Calculated properties

Calculations on Ge1 In2 N4 Zn1 in I-42m (temperature: 300, grain: 20) with Boltzmann equation in PET-MAD, on a structure that the potential relaxed and DFT didn't yield an off-diagonal fraction κ_OD/κ_L at 300 K (phonon Boltzmann transport, MLFF) of 0.29 %, a relative contribution of four-phonon processes to the scattering of heat-carrying modes at 300 K, from the Boltzmann transport equation with a machine-learned potential of 4.5 %, a κ-weighted median phonon MFP (MLIP, BTE, 300 K) of 226.9 nm, a lattice thermal conductivity κ_a at 300 K (Boltzmann transport, ML potential) of 42.65 W/m-K, a lattice thermal conductivity along the b axis at 300 K from the Boltzmann transport equation with a machine-learning potential of 42.65 W/m-K and a MLIP-based BTE lattice thermal conductivity along c at 300 K of 43.97 W/m-K.